compound & space group & functional & result & lab value \\
\hline
monoclinic Ca$_2$Sn$_3$O$_8$ & C2/m, No. 12 & Boltzmann equation in the hybrid HSE06 & coherence fraction κ$_C$/κ$_L$ at room temperature (HSE06, BTE) 2.73 %; κ$_L$,max/κ$_L$,min at room temperature (HSE06, BTE) 1.82; HSE06-BTE phonon thermal conductivity at room temperature, minimised over all directions 6.95 W m-1 K-1; mode-averaged relative phonon linewidth ⟨Γ/ω⟩ (HSE06 + BTE, 300 K) 1.32 %; average lattice thermal conductivity at room temperature (HSE06) 10.2 W m-1 K-1 & - \\
monoclinic ordered Ga$_{1.5}$Al$_{1.5}$O$_4$ & Cm, No. 8 & Boltzmann equation in the hybrid HSE06 & coherence fraction κ$_C$/κ$_L$ at room temperature (HSE06, BTE) 1.63 %; κ$_L$,max/κ$_L$,min at room temperature (HSE06, BTE) 3.54; HSE06-BTE phonon thermal conductivity at room temperature, minimised over all directions 8.47 W m-1 K-1; mean relative phonon linewidth at room temperature (HSE06) 1.1 %; average lattice thermal conductivity at room temperature (HSE06) 18.11 W m-1 K-1 & - \\
monoclinic MgSnVO$_3$F$_3$ & P2$_1$/c, No. 14 & Boltzmann equation in the hybrid HSE06 & coherence fraction κ$_C$/κ$_L$ at room temperature (HSE06, BTE) 8.47 %; mean relative phonon linewidth at room temperature (HSE06) 1.2 % & - \\
FeSn2SbO8 & Immm & Boltzmann equation in the hybrid HSE06 & coherence fraction κ$_C$/κ$_L$ at room temperature (HSE06, BTE) 1.22 %; mode-averaged relative phonon linewidth ⟨Γ/ω⟩ (HSE06 + BTE, 300 K) 0.97 % & - \\
tetragonal BaSr$_2$GaO$_4$F & I4/mcm, No. 140 & Boltzmann equation in the hybrid HSE06 & coherence fraction κ$_C$/κ$_L$ at room temperature (HSE06, BTE) 18.00 %; HSE06 anisotropy ratio (max/min) of the lattice thermal conductivity at room temperature 1.1; lowest principal lattice thermal conductivity κ$_{lat}$ at room temperature with the HSE06 hybrid functional 2.26 W m-1 K-1; mean relative phonon linewidth at room temperature (HSE06) 3.0 %; average lattice thermal conductivity at room temperature from the Boltzmann transport equation (HSE06) 2.33 W m-1 K-1 & - \\
AlVO4 & P-1 & Boltzmann equation in the hybrid HSE06 & coherence fraction κ$_C$/κ$_L$ at room temperature (HSE06, BTE) 7.74 %; κ$_L$,max/κ$_L$,min at room temperature (HSE06, BTE) 1.36; lowest principal lattice thermal conductivity κ$_{lat}$ at room temperature with the HSE06 hybrid functional 7.10 W m-1 K-1; mode-averaged relative phonon linewidth ⟨Γ/ω⟩ (HSE06 + BTE, 300 K) 1.26 %; average lattice thermal conductivity at room temperature from the Boltzmann transport equation (HSE06) 8.44 W m-1 K-1 & - \\
ilmenite-type MgSnO$_3$ & - & Boltzmann equation in the hybrid HSE06 & coherence fraction κ$_C$/κ$_L$ at room temperature (HSE06, BTE) 2.32 %; κ$_L$,max/κ$_L$,min at room temperature (HSE06, BTE) 1.10; HSE06-BTE phonon thermal conductivity at room temperature, minimised over all directions 12.06 W m-1 K-1; mode-averaged relative phonon linewidth ⟨Γ/ω⟩ (HSE06 + BTE, 300 K) 1.35 %; average lattice thermal conductivity at room temperature from the Boltzmann transport equation (HSE06) 12.86 W m-1 K-1; HSE06 mean lattice thermal conductivity κ$_{lat}$ at room temperature including boundary scattering in 20 nm grains 4 W m-1 K-1 & MgSnO3 (phase not stated): thermal conductivity 0.0761 W/(cm K) (317.3 K, bulk density 5.18 g/cm3, water absorption 0.26%) \\
Sr2CaWO6 & P21/c & Boltzmann equation in the hybrid HSE06 & coherence fraction κ$_C$/κ$_L$ at room temperature (HSE06, BTE) 15.72 %; κ$_L$,max/κ$_L$,min at room temperature (HSE06, BTE) 1.17; HSE06-BTE phonon thermal conductivity at room temperature, minimised over all directions 2.41 W m-1 K-1; mode-averaged relative phonon linewidth ⟨Γ/ω⟩ (HSE06 + BTE, 300 K) 3.40 %; average lattice thermal conductivity at room temperature (HSE06) 2.6 W m-1 K-1 & - \\
MoGeAs & C2/m & Boltzmann equation in the hybrid HSE06 & coherence fraction κ$_C$/κ$_L$ at room temperature (HSE06, BTE) 1.51 %; mode-averaged relative phonon linewidth ⟨Γ/ω⟩ (HSE06 + BTE, 300 K) 0.52 % & - \\
rhombohedral Eu$_2$BN$_2$Br & R$\bar{3}$m, No. 166 & Boltzmann equation in the hybrid HSE06 & coherence fraction κ$_C$/κ$_L$ at room temperature (HSE06, BTE) 2.05 %; mode-averaged relative phonon linewidth ⟨Γ/ω⟩ (HSE06 + BTE, 300 K) 1.73 % & - \\
YMoB4 & Pbam & Boltzmann equation in the hybrid HSE06 & coherence fraction κ$_C$/κ$_L$ at room temperature (HSE06, BTE) 0.57 %; κ$_L$,max/κ$_L$,min at room temperature (HSE06, BTE) 1.22; HSE06-BTE phonon thermal conductivity at room temperature, minimised over all directions 44.70 W m-1 K-1; mode-averaged relative phonon linewidth ⟨Γ/ω⟩ (HSE06 + BTE, 300 K) 0.36 %; average lattice thermal conductivity at room temperature from the Boltzmann transport equation (HSE06) 49.28 W m-1 K-1; HSE06 mean lattice thermal conductivity κ$_{lat}$ at room temperature including boundary scattering in 20 nm grains 6.1 W m-1 K-1 & - \\
MgRu2O6 & P42/mnm & Boltzmann equation in the hybrid HSE06 & coherence fraction κ$_C$/κ$_L$ at room temperature (HSE06, BTE) 2.00 %; mean relative phonon linewidth at room temperature (HSE06) 1.2 % & - \\